Computed values

Task: estimate the DFT-r2SCAN result for the (0001) facet of titanium gold nitride Ti4Au4N3 [No. 187].
Answer: specific surface energy 0.90 J m⁻²

Q: What does DFT-r2SCAN give for the Pd-Cu-In compound Pd5Cu2In [No. 123]?
A: The calculated density is 11.00 g/cc, the atomisation energy per atom is 4.14 eV per atom and the density of states at the Fermi energy is 0.468 per eV per atom.

Q: What does r²SCAN+U give for a neutral O vacancy in Li3Mg2Cr3Si4O16 [C2/m]?
A: The change in net magnetic moment per vacancy is 0.00 Bohr magnetons.

Task: estimate the DFT-r2SCAN result for the thorium magnesium phosphide ThMg2P2 [No. 164].
Answer: volume 21.4 Å3/atom

Task: estimate the derived from HSE06, and from the study of self-trapping (r²SCAN+rVV10, with the carrier's self-interaction removed), with any spin-orbit correction result for Rb3Mg3CH3Br8 [No. 40].
Answer: calculated band gap (including any spin-orbit correction) minus the self-trapped hole level depth 2.03 eV

Task: estimate the r²SCAN0 result for F48KNbPd7Zn7 [No. 1].
Answer: ΔHf -2.12 eV per atom

Task: estimate the r²SCAN+rVV10 result for the Cs-Ti-Al-Bi compound CsTi9Al2Bi3 [No. 164] (remark: the magnetic order is undecided).
Answer: magnetic moment 0.00 μB/atom

Q: What does r²SCAN+rVV10 give for B3ON2F [P21/c]?
A: The energy relative to the most stable decomposition products is 25 meV per atom.